TlBa₄Bi₃O₁₂ (space group C2/m); r²SCAN; electric field gradient (EFG) V_zz at thallium nuclei 2.69 ×10²¹ V/m²; thallium electric field gradient (EFG) asymmetry parameter 0.88
Na3Ca3InP4 (space group P63mc); r²SCAN; E_f -0.92 eV/atom
Hf₂TiN₃ (space group I4/mmm); r²SCAN; average Bader volume of Hf 10.7 Å³; average Bader volume of Ti 8.8 Å³; average Bader volume of N 12.0 Å³
Sc3InO (space group Pm-3m); r²SCAN; DOS(E_F) 0.65 per eV per atom
MnNbO₄ (space group C2/m); r2SCAN+U; single-crystal elastic constant C46 -2.0 GPa
Mn₅Sb₄ (space group I4/m); r²SCAN; plasma frequency 2.76 eV; √⟨v_F²⟩ 4.63 ×10⁵ m/s; ρ·λ 33.0 ×10⁻¹⁶ Ω m²; minimum plasma frequency 2.10 eV; highest plasma frequency ω_p in any direction 3.75 eV; ρ_0λ along the best axis 19.7 ×10⁻¹⁶ Ω m²
CaLa2CrO6 (space group P-1); r2SCAN+U; AFM ordering temperature (T_N) 5.3 K; mean-field transition temperature T_MF 7.1 K; θ_CW -4.0 K; magnon bandwidth W 2.2 meV; speed of the fastest magnons 1.1 km/s; slowest spin-wave velocity v_sw 0.60 km/s
Hf₄RhAl (space group I422); r²SCAN (remark: metallic, and in good metals electrons carry most of the heat); Pugh's ductility index (B/G) 3.29; longitudinal acoustic velocity 3.97 km/s; v_t 1.85 km/s; average elastic wave velocity v_m 2.08 km/s; Debye temperature θ_D 230 K; κ_L,min 0.59 W/m·K